DFT results

Be-doped monoclinic ZrO2 (P21/c) with Be on 3.12% of cation sites and charge-compensating vacancies on 1.56% of O sites (+2% biaxial strain relative to the polar phase's (001) plane, lowest-energy orientation for this phase, one Zr31BeO63 SQS cell) was studied in r2SCAN+rVV10, where its mean net Bader charge of Be equals 1.76 e, its mean net Bader charge of Zr equals 2.68 e and its mean net Bader charge of O equals -1.35 e.
Within r2SCAN+rVV10, Be-doped monoclinic Hf0.5Zr0.5O2 (P21/c) with Be on 3.12% of cation sites and charge-compensating vacancies on 1.56% of O sites (-2% biaxial strain relative to the polar phase's (111) plane, lowest-energy orientation for this phase, one Zr16Hf15BeO63 SQS cell) (remark: the monoclinic phase is strongly distorted) is found to have a mean net Bader charge of Be of 1.76 e, a mean net Bader charge of Hf of 2.72 e, a mean net Bader charge of Zr of 2.69 e and a mean net Bader charge of O of -1.36 e.
charge-compensated Be-doped HfO2, space group Pbcn (No. 60), 3.12% cation-site doping, 1.56% of O sites vacant (fully relaxed, single Hf31BeO63 SQS) was studied in r2SCAN+rVV10, where its mean net Bader charge of Be equals 1.76 e, its mean net Bader charge of Hf equals 2.73 e and its mean net Bader charge of O equals -1.37 e.
wurtzite-type BeO with magnesium substituted on 4.17% of the cation sites (fully relaxed, single Be46Mg2O48 SQS) was studied in r2SCAN+rVV10, where its mean net Bader charge of Be equals 1.76 e, its mean net Bader charge of Mg equals 1.73 e and its mean net Bader charge of O equals -1.76 e.
Within r2SCAN+rVV10, wurtzite BeO with Mg on 8.33% of the cation sites (stress-free, one quasi-random Be44Mg4O48 cell) is found to have a mean net Bader charge of Be of 1.76 e, a mean net Bader charge of Mg of 1.73 e and a mean net Bader charge of O of -1.75 e.